DFT results

r2SCAN-L predicts that Pd substituting for Pt in Nb7Pt [R-3m] (1 in 4) has a density of electronic states g(E) within roughly 0.4 eV on either side of the Fermi level of 0.869 states/eV per atom.
r2SCAN+rVV10 gives a Zr substitutional on W in D019 WIr$_3$ (1 in every 6 substituted) a density of electronic states g(E) within roughly 0.4 eV on either side of the Fermi level of 0.466 states/eV per atom.
r2SCAN+SOC gives a W substitutional on Zr (4-fold site) in Zr$_5$Si$_2$As [Fmmm] (1 in every 20 substituted) a density of electronic states g(E) within roughly 0.4 eV on either side of the Fermi level of 0.709 states/eV per atom.
DFT-PBEsol predicts that a Bi substitutional on Si in Pt$_3$Si [C2/m] (1 in every 8 substituted) has a density of electronic states g(E) within roughly 0.4 eV on either side of the Fermi level of 0.345 states/eV per atom.
optPBE-vdW predicts that a neutral Sn vacancy (site 2 of 3) in ordered Sn$_{0.5}$Ge$_{0.5}$ [P$\bar{1}$] (24 atoms per supercell) has a density of electronic states g(E) within roughly 0.4 eV on either side of the Fermi level of 0.149 states/eV per atom.
DFT-r2SCAN predicts that a vanadium substitutional on W in Cr$_2$Hf$_2$WC$_5$ [R$\bar{3}$m] (1 in every 4 substituted) has a density of electronic states g(E) within roughly 0.4 eV on either side of the Fermi level of 0.327 states/eV per atom, a spin polarization ratio near the Fermi energy of 36.01 %, a total spin moment per cell of 16.59 μ_B and a maximum site-projected spin moment of 2.208 μ_B.
r2SCAN+D3(BJ) gives a neutral Hf monovacancy (VHf) in Hf1 S2 Ta1 Te2 [P3m1, no. 156] (calculated in a cell of 24 atoms) a density of electronic states g(E) within roughly 0.4 eV on either side of the Fermi level of 0.495 states/eV per atom.
DFT-HSE06 gives Ca$_4$Cu [Pm$\bar{3}$m] (remark: doubtful) a density of electronic states g(E) within roughly 0.4 eV on either side of the Fermi level of 0.795 states/eV per atom.
DFT-PBEsol predicts that a neutral Ag vacancy (next to 10 Ag and 2 Cr) in CrAg$_8$ [I4/mmm] (27 atoms per supercell) has a density of electronic states g(E) within roughly 0.4 eV on either side of the Fermi level of 0.328 states/eV per atom, a total spin moment per cell of 13.57 μ_B and a maximum site-projected spin moment of 3.914 μ_B.
rev-vdW-DF2 gives a neutral Ti vacancy (site 2 of 2) in Ti3C2O [C2/m] (36-atom cell) a density of electronic states g(E) within roughly 0.4 eV on either side of the Fermi level of 0.301 states/eV per atom.
HSE12 predicts that Ta$_2$Mn [I4/mmm] has a density of electronic states g(E) within roughly 0.4 eV on either side of the Fermi level of 0.267 states/eV per atom.
BEEF-vdW predicts that a neutral N vacancy in Sc3GaN [Pm-3m] (35-atom cell) has a density of electronic states g(E) within roughly 0.4 eV on either side of the Fermi level of 0.586 states/eV per atom.
DFT-HSE06 gives Ta$_2$WSn [Ama2] a density of electronic states g(E) within roughly 0.4 eV on either side of the Fermi level of 0.313 states/eV per atom.
DFT-HSE06 gives TiMo$_2$TaSe$_8$ [Pmm2] a density of electronic states g(E) within roughly 0.4 eV on either side of the Fermi level of 0.375 states/eV per atom.
DFT-PBEsol gives a neutral Bi vacancy (site 1 of 2) in Sr$_8$ZnBi$_5$ [I$\bar{4}$] (28 atoms per supercell) a density of electronic states g(E) within roughly 0.4 eV on either side of the Fermi level of 0.551 states/eV per atom.
r2SCAN+rVV10 predicts that Y$_2$FeIrGa$_4$ [Amm2] (remark: not the ground state) has a density of electronic states g(E) within roughly 0.4 eV on either side of the Fermi level of 0.516 states/eV per atom, a spin polarization ratio near the Fermi energy of -23.18 % and a maximum site-projected spin moment of 2.683 μ_B.
r2SCAN+D3(BJ) predicts that Nb2W2Se5Te3 [P1] has a density of electronic states g(E) within roughly 0.4 eV on either side of the Fermi level of 0.476 states/eV per atom.
DFT-HSE06 gives Hf$_2$Zr$_2$NbN$_5$ [C2] a density of electronic states g(E) within roughly 0.4 eV on either side of the Fermi level of 0.296 states/eV per atom.
DFT-r2SCAN predicts that a neutral Pd vacancy (site 5 of 5) in La3TiPd12 [P4/mmm] (32-atom cell) has a density of electronic states g(E) within roughly 0.4 eV on either side of the Fermi level of 0.270 states/eV per atom.
DFT-r2SCAN gives a Ge substitutional on Ga (14-fold site) in MnCo$_4$Ga$_3$ [R$\bar{3}$m] (1 in every 12 substituted) a density of electronic states g(E) within roughly 0.4 eV on either side of the Fermi level of 0.569 states/eV per atom, a total spin moment per cell of 22.84 μ_B and a maximum site-projected spin moment of 3.182 μ_B.
DFT-PBEsol predicts that Tl2TcFCl5 [I4mm] (remark: doubtful: the average over energy may be far from the value at the Fermi level itself, and can even change the other way) has a density of electronic states g(E) within roughly 0.4 eV on either side of the Fermi level of 0.823 states/eV per atom.
DFT-r2SCAN gives the neutral N interstitial in NbVB [I4/mmm] (30 atoms per supercell) a density of electronic states g(E) within roughly 0.4 eV on either side of the Fermi level of 0.371 states/eV per atom.
DFT-r2SCAN gives Mo (molybdenum) a density of electronic states g(E) within roughly 0.4 eV on either side of the Fermi level of 0.635 states/eV per atom.
optPBE-vdW gives Rh$_3$Al$_2$Pt$_{22}$ [P1] (long dopant–dopant distance) a density of electronic states g(E) within roughly 0.4 eV on either side of the Fermi level of 1.220 states/eV per atom.